Task: estimate the r2SCAN result for the (10-12) surface of Ti5Sn3O (P63/mcm).
Answer: work function 4.16 eV

Task: estimate the r2SCAN result for Au$_3$Mg$_2$Ba (110) (No. 63).
Answer: work function 3.13 eV

Task: estimate the r2SCAN result for GaCaP (011) (No. 62).
Answer: work function 2.70 eV

Q: What does r2SCAN give for Zr$_6$O (11$\bar{2}$1) (No. 162)?
A: The work function is 3.76 eV.

Task: estimate the r2SCAN result for the (11-20) surface of Fe6Co (R-3m).
Answer: work function 4.92 eV

Q: What does r2SCAN give for IrTiZr (001) (No. 62)?
A: The work function is 3.36 eV.

Q: What does PBEsol give for the (01-12) surface of V5Ga2C3 (R-3m)?
A: The work function is 4.31 eV.

Q: What does PBEsol give for DyCu2Ge2 (112) (I4/mmm, tetragonal)?
A: The work function is 4.42 eV.

Q: What does r2SCAN give for ZnPdCa (201) (No. 62)?
A: The work function is 3.18 eV.

Task: estimate the r2SCAN result for the (211) surface of PrPt2Si (Pnma).
Answer: work function 3.78 eV

Q: What does r2SCAN+rVV10 give for Ga$_2$Co$_3$Ge$_2$ (011) (No. 71)?
A: The work function is 4.73 eV.

Task: estimate the r2SCAN result for the (10-14) surface of Nb6Ni7 (R-3m).
Answer: work function 4.01 eV

Q: What does r2SCAN give for Fe$_2$MoB$_4$ (114) (No. 71)?
A: The work function is 4.61 eV.

Q: What does r2SCAN give for Au$_5$AgSi (111) (No. 123)?
A: The work function is 4.91 eV.

Task: estimate the r2SCAN result for NiScGe (100) (No. 62) (nonmagnetic calculation).
Answer: work function 2.74 eV

Task: estimate the r2SCAN+rVV10 result for Pb$_2$RuLa$_5$ (201) (No. 55).
Answer: work function 3.18 eV